First-principles data

| crystal | space group | system | functional | result |
|---|---|---|---|---|
| LaLuGeN₂O₂ | P3m1 | - | DD-RSH-CAM | calculated smallest direct gap 3.121 eV |
| SrZnGe₂O₆ | R-3 | - | HSE06 hybrid DFT | calculated smallest direct gap 5.028 eV; hole mass (harmonic mean over directions) 1.995 m_e |
| CsRbMgFeH₆ | P3m1 | - | N12-SX | calculated smallest direct gap 3.661 eV |
| SnS2O8 | C2/m | at 2 GPa | GW (G₀W₀@HSE06) | calculated smallest direct gap 6.443 eV |
| C₂₀H₁₆Br₂ | P-1 | - | DFT-LDA | calculated smallest direct gap 3.318 eV |
| ordered SnS₀.₅Se₀.₅ | - | 2D sheet, +1.5% in-plane biaxial strain | PBE0@PBE | calculated smallest direct gap 1.981 eV |
| HfZrPt₂AlBi | I-4 | - | revPBE0 | calculated smallest direct gap 1.857 eV |
| Mg₂CdSe₂Te | Cmc2₁ | - | DFT-LDA | calculated smallest direct gap 1.609 eV |